Simulation summary

Task: estimate the HLE17 result for CdAs2 (I4122) (+1.6% biaxial strain in the (100) plane) (remark: doubtful).
Answer: hole effective mass (harmonic mean over directions) 0.288 mₑ
In experiments on unstrained CdAs2 (tetragonal, I4122), the hole mass is 0.094 m_e (single crystal, longitudinal, cyclotron resonance).

Task: estimate the SCAN+rVV10 result for Zr2Ti2C3N (R-3m, #166).
Answer: formation energy per atom -1.2 eV atom⁻¹

Task: estimate the PBEsol+DMFT result for TiNi4 (R-3m).
Answer: largest screened d-shell local moment in the paramagnetic phase 0.320 μ_B, largest unscreened (instantaneous) d-shell local moment 1.650 μ_B and quasiparticle mass enhancement factor m*/m_b 2.099

Task: estimate the HSE06 hybrid DFT result for Ba4YSbSe8 (Cmmm, #65).
Answer: calculated min. direct gap 0.369 eV

Q: What does HSE06+D3 give for In7GaSe4S4 (P3m1) (at 0.5 GPa)?
A: The calculated energy gap is 1.4 eV.

Task: estimate the vdW-DF2 result for K3CrO8 (I-42m).
Answer: maximum atom-resolved spin moment 1.112 μ_B

Q: What does HSE06 hybrid DFT give for Sc2LiAgTe4 (scandium lithium silver telluride) (Ima2, #46)?
A: The calculated min. direct gap is 1.099 eV and the hole effective mass (harmonic mean over directions) is 0.471 mₑ.

Q: What does DFT (PBEsol) give for the Mn-Fe-Ni compound MnFe3Ni3 (R3m, #160) (remark: doubtful)?
A: The lattice parameter a is 2.442 Å, the length of lattice vector c is 42.28 Å, the ρ is 9.091 g/cm3 and the average nearest-neighbor distance ⟨d_NN⟩ is 2.431 Å.